DFT results

formula, symmetry, case, theory, volume per atom [A^3/atom]
PbGe7, No. 25, -, DFT (r2SCAN), 24.9
Pd5NiSi3, Amm2, -, DFT (PBEsol), 13.5
Sn3PdAu2, No. 164, -, DFT (PBEsol), 21.4
VTiO4, No. 119, +1% uniaxial strain along [001], CHGNet 0.3.0 (machine-learned potential), 11.7
Hf2CN, No. 166, +1% uniaxial strain along [100], DFT (PBE), 12.2
Zn4Se2TeS, No. 25, -, SevenNet-0 (machine-learned potential), 24.1
CaCu5O6, P3m1, -, DFT (PBE), 12.6
Hf2Zr2N3, R3m, -, DFT (PBEsol), 13.2
MnFeCo2Ni4, Pmm2, -1% uniaxial strain along [100], MACE-MPA-0 (machine-learned potential), 11.3
SiSSe, No. 156, -, DFT-LDA, 19.2
WTiLi2O6, No. 146, -, DFT (PBEsol), 10.5
AlGa2In3N6, No. 156, -, DFT (PBEsol), 13.2